{"formula": "Ba3AuAg3", "sg": "C2/m, no. 12", "case": "(001)-oriented surface, 15.9 Å thick film", "xc": "HSE", "theoretical band gap [eV]": 0.00}
{"formula": "TaNbWRu", "sg": "F-43m, no. 216", "xc": "GGA-PBEsol", "remark": "without LO-TO splitting", "highest Γ-point phonon frequency [1/cm]": 208}
{"formula": "Mg13Mn", "sg": "C2/m", "case": "(100) surface, 12.3 Å film", "xc": "GGA-PBEsol", "remark": "not the ground state; doubtful", "electron spin polarization in an energy window around EF [%]": -13.73}
{"formula": "Pd4Cu3As", "sg": "I4/mmm, no. 139", "case": "Ga on the As site, substituted fraction x = 1/4", "xc": "GGA-PBEsol", "substitutional energy [eV]": -1.22}
{"formula": "HfSnSe2Te2", "sg": "C2/m, no. 12", "xc": "MACE-MPA-0 (machine-learned potential)", "remark": "doubtful: it relaxed to a cell whose proportions differ from the given one's by over 8%", "mean atomic volume [A^3/atom]": 31.1}
{"formula": "ZrCuSn", "sg": "P-6m2, no. 187", "xc": "r²SCAN", "a-axis length [Å]": 4.414, "cell length c [Å]": 6.690, "volumetric mass density [g/cc]": 8.045, "average nearest-neighbour interatomic distance [Å]": 2.702, "shortest interatomic distance [Å]": 2.582}
{"formula": "HfAu4Ga", "sg": "Cmmm, no. 65", "case": "(100)-oriented surface, 7.3 Å thick film", "xc": "GGA-PBEsol", "workfunction [eV]": 4.81}
{"formula": "NbPd2Al3", "sg": "P4/mmm, no. 123", "case": "(101)-oriented surface, 14.1 Å thick film", "xc": "r²SCAN", "electronic density of states near the Fermi level (within about 0.2 eV) [states/eV per atom]": 0.372}
{"formula": "ordered Sn1.5Si5.5C", "sg": "P3m1, no. 156", "case": "Ge on the Sn site (site 1 of 3), substituted fraction x = 1/9", "xc": "N12", "electronic density of states near the Fermi level (within about 0.4 eV) [states/eV per atom]": 0.097}
{"formula": "MoCoNi2Si5", "sg": "I-4m2, no. 119", "xc": "r²SCAN-L", "electronic density of states near the Fermi level (within about 0.4 eV) [states/eV per atom]": 0.441}
{"formula": "BaO6Cl2", "sg": "Fdd2, no. 43", "case": "(010)-oriented surface, 13.3 Å thick film", "xc": "r²SCAN", "VBM depth below vacuum [eV]": 7.44}
{"formula": "LaCoNiAs2", "sg": "Cmme, no. 67", "case": "Ga on the As site (4-fold site), substituted fraction x = 1/12", "xc": "r²SCAN-L", "electronic density of states near the Fermi level (within about 0.4 eV) [states/eV per atom]": 0.692}
{"formula": "TaC", "sg": "P-62m, no. 189", "xc": "r²SCAN", "electronic density of states near the Fermi level (within about 0.4 eV) [states/eV per atom]": 0.510}
{"formula": "Ga4SnSb2Te", "sg": "Fmm2, no. 42", "xc": "GGA-PBEsol", "theoretical band gap [eV]": 0.00}
{"formula": "TbRh2B2C", "sg": "I4/mmm, no. 139", "xc": "GGA-PBEsol", "net magnetization [μB/atom]": 1.01}
{"formula": "HfAsP", "sg": "P4/nmm, no. 129", "case": "(100)-oriented surface, 3.6 Å thick film", "xc": "HSE", "theoretical minimum direct energy gap [eV]": 0.950}